First-principles data

compound & system & theory & remark & log10 permeability coefficient (mol m⁻¹ s⁻¹ Pa⁻¹) for that cell at 25 °C, dilute gas \\
\hline
amorphous SiO$_2$ (low density) & one CO2 molecule, diffusion bottleneck of a single cell, in an Si9O9 ring, centered 2.83 Å from the closest atom of the guest-free glass, closest contact d(C–O) = 2.89 Å & transition-state theory on r2SCAN+rVV10 & not checked against measurements; the glass is a bond-switching model; may hold only below about 10^4 Pa; uncertain by an order of magnitude or more; a real film may be far more permeable & -11.4 \\